Simulation summary

With ωB97M-V//r²SCAN+rVV10, we obtain for the reaction [C4H9S]* + Ru(tmm)(CO)3 → [C4H9S]Ru(tmm)(CO)2* + CO (Ru(tmm)(CO)3 = tricarbonyl(trimethylenemethane)ruthenium) at a full inhibitor layer of butanethiol (bound by BuSH + OH* → C4H9S* + H2O; 3.3 per nm²) on a-HfO2 with a surface OH coverage of 6.7 per nm² (1.19 nm² cell) (remark: not checked against measurements; one patch of a glass that a learned potential made) an energy of the adsorbed products relative to the separated reactants of -0.04 eV and a reaction energy to the fully separated products, referenced to the separated reactants of -0.03 eV.
With optB88-vdW//r²SCAN+rVV10, we obtain for the reaction Hf(NMe2)4 → Hf(NMe2)3* + NMe2* (Hf(NMe2)4 = tetrakis(dimethylamido)hafnium) at a full inhibitor layer of 2,2,6,6-tetramethyl-3,5-heptanedione (enol) (bound by Hthd → C11H19O2* + ½ H2; 1.3 per nm²) on bare (111) face of copper (1.48 nm² cell) (remark: not checked against measurements; the inhibitors move aside, over an unknown barrier) an energy of the adsorbed products relative to the separated reactants of 0.41 eV.
With ωB97M-V//r²SCAN+rVV10, we obtain for the reaction Cl* + H* → HCl(g) (recombinative desorption) at two bonded surface atoms (Si-Cl and C-H) on otherwise H-covered 4H-SiC(11-20) (1.07 nm² cell) (remark: not checked against measurements) a reaction energy ΔE_r to the isolated products of 4.15 eV.
With RPBE//rev-vdW-DF2, we obtain for detachment of the CCHCHCHCH ring from Mo(cyclo[CCHCHCHCH])(CO)2(NO)* on Mo(111), with the ring and Mo(CO)2(NO) both remaining adsorbed (remark: this method puts whole depositions too far uphill) a ΔE_r (each adsorbed species calculated separately) of -0.56 eV.
With RPBE//rev-vdW-DF2, we obtain for the reaction SiH2Cl2* → SiHCl2* + H* on Ni/Si-terminated NiSi(111) precovered with 1.9 acac per nm² (1.54 nm² cell, acac: acetylacetonate) (remark: not checked against measurements) a ΔE_r (each adsorbed species calculated separately) of -1.12 eV.
Calculations on the reaction [C4H7O2]* + MoCl5 → Cl* + [C4H7O2]MoCl4 at a full inhibitor layer of butanoic acid (bound by nPrCOOH + NH2* → C4H7O2* + NH3; 4.3 per nm²), less one molecule per cell, on a-Si3N4 surface bearing 4.3 NH2 groups and 4.3 NH groups per nm² (1.16 nm² cell) with r²SCAN+rVV10 (remark: not checked against measurements; its edge-sharing tetrahedra may be unusually reactive; one patch of a glass that a learned potential made; the slab has a lower form) yield an energy of the adsorbed products relative to the separated reactants of -0.82 eV.
Calculations on the reaction SiH2F* → SiH2* + F* on Si-terminated Mo3Si(110) with r²SCAN+rVV10//rev-vdW-DF2 (remark: not checked against measurements) yield a ΔE_r (each adsorbed species calculated separately) of 0.04 eV.
With r²SCAN+rVV10, we obtain for the reaction Cl* + H* → HCl(g) (recombinative desorption) at the two atoms of one dimer (Ge-Cl and Si-H) on otherwise uncovered germanium (001) surface with 2×1 periodicity (2.56 nm² cell) (remark: not checked against measurements) a reaction energy ΔE_r to the isolated products of 2.30 eV, a ΔE_r to the adsorbed product state, prior to desorption of 2.06 eV and a desorption energy of the gaseous product of 0.24 eV.
Calculations on dissociation of adsorbed CHNH2 into CHNH* and H* on Si-terminated NbSi2(10-12) with RPBE//rev-vdW-DF2 (remark: not checked against measurements; the surface itself rearranges) yield a ΔE_r (each adsorbed species calculated separately) of -0.35 eV.
With r²SCAN+rVV10, we obtain for the reaction [C4H9O3P]H* + MoO2Cl2 → [C4H9O3P]MoO2Cl* + HCl at a full inhibitor layer of butylphosphonic acid (bound by BuPO3H2 + OH* → PC4H10O3* + H2O; 3.4 per nm²) on a-TiO2 with a surface OH coverage of 4.1 per nm² (1.46 nm² cell) (remark: not checked against measurements; a chelated product may be lower; one patch of a glass that a learned potential made; the separated products may be too high) a reaction energy to the fully separated products, referenced to the separated reactants of 0.40 eV.
With HSE06-D3(BJ)//r²SCAN+rVV10, we obtain for the etch step (*Ge)2GeCl2 → the surface without it + GeCl2(g) (GeCl2 leaving; once the site has reacted with 1 Cl2) on Ge(100)-(2×1) slab fully Cl-capped at the dimers, one Cl per dimer atom (1.28 nm² cell) (remark: r2SCAN+rVV10 missed its lab check on desorption; includes the strain of a crowded layer) an overall reaction energy to the desorbed products of 1.18 eV and a product desorption energy of 0.46 eV.
Calculations on the conversion of adsorbed Ru(C2H5) and adsorbed oxygen into adsorbed Ru(CH3CH) and adsorbed OH on Ru(10-15) with RPBE//rev-vdW-DF2 (remark: this method puts whole depositions too far uphill) yield a ΔE_r (each adsorbed species calculated separately) of 0.00 eV.
Calculations on NH2* + O* -> NH* + OH* on Al/Ir-terminated IrAl (110) with RPBE//rev-vdW-DF2 (remark: not checked against measurements) yield a ΔE_r (each adsorbed species calculated separately) of 0.27 eV.
Calculations on the elementary step SiFN(CH3)2* + * → SiN(CH3)2* + F* on tetragonal MoSi2(112) with Si termination with rev-vdW-DF2 (remark: not checked against measurements; the surface itself rearranges) yield a ΔE_r (each adsorbed species calculated separately) of -0.03 eV.
With ωB97M-V//r²SCAN+rVV10, we obtain for the reaction O-H* + Mo(MeCp)(CO)2(NO) → O-Mo(CO)2(NO)* + MeCpH (Mo(MeCp)(CO)2(NO) = dicarbonyl(methylcyclopentadienyl)(nitrosyl)molybdenum) at a full inhibitor layer of acetic acid (bound by AcOH + OH* → C2H3O2* + H2O; 5.4 per nm²), less one molecule per cell, on amorphous Al2O3 with 7.2 OH per nm² (1.11 nm² cell) (remark: not checked against measurements; one patch of a glass that a learned potential made; the reference layer relaxed to a lower form; the slab has a lower form) an energy of the adsorbed products relative to the separated reactants of 1.55 eV and a reaction energy to the fully separated products, referenced to the separated reactants of 2.15 eV.
Calculations on Al(N(CH3)2)3Br* → Al(N(CH3)2)2Br* + N(CH3)2* on the Al-terminated Al3Ta(110) surface with rev-vdW-DF2 (remark: this method puts whole depositions too far uphill) yield a ΔE_r (each adsorbed species calculated separately) of -1.05 eV.